Calculated properties

- m-HfO2, substitutional W on the Hf site adjacent to substitutional Ba on the Hf site, in its lowest form at each charge: DD-r²SCAN (remark: its two charges lie on unlike sites or axes; not checked against measurements) (0/−1) thermodynamic transition level above the valence band edge 3.78 eV, pressure coefficient of ε(0/-1) − E_V 29 meV/GPa, pressure coefficient of the (0/-1) transition level relative to the conduction band, as depth below the CBM -21 meV/GPa